Simulation summary

r2SCAN with HSE06 band edges gives hydrogen at an interstitial site (H$_\text{i}$) in Ag$_2$GeMgO$_4$ (I$\bar{4}$) (in equilibrium with the phases into which the crystal would decompose) an E$_{form}$ (E$_F$ at midgap) of 0.75 eV. HSE predicts that the (10-17) surface of SiAsSe3 (R-3) (ending in Se over Se (out of SiSe), Si (out of SiSe), Se, As and Se, from the bulk band edges) has a valence band maximum below the vacuum level of 5.64 eV. r2SCAN with HSE06 band edges gives antisite sulfur on the cadmium sublattice (S$_\text{Cd}$) in Cd$_4$OS$_3$ (Pmn2$_1$) (site 2a at 0 0.82 0.45, in the growth that favours it most) a defect formation energy of the +2 charge state for E$_F$ at the valence band edge of 2.21 eV, a defect formation energy of the +1 charge state for E$_F$ at the valence band edge of 2.90 eV, a defect formation energy of the 0 charge state for E$_F$ at the valence band edge of 3.77 eV, a defect formation energy of the -1 charge state for E$_F$ at the valence band edge of 5.84 eV and a defect formation energy of the -2 charge state for E$_F$ at the valence band edge of 7.70 eV. r2SCAN+rVV10 with HSE06 band edges gives a hydrogen monovacancy (V$_\text{H}$) in C$_{32}$H$_{22}$F$_{10}$N$_2$O$_6$ (P$\bar{1}$) (site 2i at 0.26 0.74 0.36, in equilibrium with the phases into which the crystal would decompose) (remark: further charges may be stable) a defect formation energy of the +1 charge state for E$_F$ at the valence band edge of 0.62 eV and a defect formation energy of the 0 charge state for E$_F$ at the valence band edge of 1.01 eV. r²SCAN predicts that ClHg$_2$P$_3$(11$\bar{1}$) surface (C2/c) (Hg-terminated, with Cl beneath) has an average surface stress (f$_{xx}$ + f$_{yy}$)/2 (positive in tension) of 0.5 N/m. r2SCAN with HSE06 band edges gives arsenic incorporated on the phosphorus sublattice (As$_\text{P}$) in Ag$_3$P$_{11}$ (Cm) (site 2a at 0.81 0 0.04, in the growth that favours it most) an E$_{form}$ (E$_F$ at midgap) of 0.03 eV. HSE gives the arsenic-fluorine pair (As$_\text{Ge}$–F$_\text{i}$) in diamond-cubic germanium (Fd$\bar{3}$m) a defect magnetic moment μ in the q = 0 state of 0 μ_B. r2SCAN+rVV10 with HSE06 band edges predicts that a cadmium monovacancy (V$_\text{Cd}$) in CdHgTe$_2$ (P$\bar{4}$m2) has a transition level ε(0/2-) measured from the VBM of 0.23 eV and a transition level ε(0/2-) measured down from the CBM of 0.49 eV. HSE predicts that the lithium-oxygen pair (Li$_\text{i}$–O$_\text{i}$) in diamond cubic elemental silicon (remark: shallow levels aren't counted) has a q (only stable state) of 1 e. r2SCAN+rVV10 with HSE06 band edges predicts that a tellurium monovacancy (V$_\text{Te}$) in Bi$_4$SiTe$_7$ (P$\bar{3}$m1) (site 2c at 0 0 0.22, in the growth that favours it most) (remark: further charges may be stable; By its imaginary polar vibration the perfect crystal would distort at 0 K, and these numbers are for the undistorted form) has a defect formation energy of the +2 charge state for E$_F$ at the valence band edge of 0.23 eV, a defect formation energy of the +1 charge state for E$_F$ at the valence band edge of 1.01 eV, a defect formation energy of the 0 charge state for E$_F$ at the valence band edge of 1.09 eV and a defect formation energy of the -2 charge state for E$_F$ at the valence band edge of 2.24 eV. r²SCAN predicts that the random-alloy phase of (Y$_x$Ca$_{1-x}$)$_2$Ru$_2$O$_7$ (x = 0.25) (Fd$\bar{3}$m) has a mixing energy of -22.7 meV atom⁻¹, an Ω (regular solution model) of -0.665 eV per shared site, a total spin moment per atom of 0.00 μ_B/atom, a density of 5.26 g/cm³ and an excess volume over the linear Vegard interpolation between end members of 0.0 %. r²SCAN gives AgBa$_6$Pd(10$\bar{1}$1) surface (P$\bar{3}$1c) (Ba-terminated, with Ba, Ba, Ag and Pd beneath) an electron work function of 2.31 eV.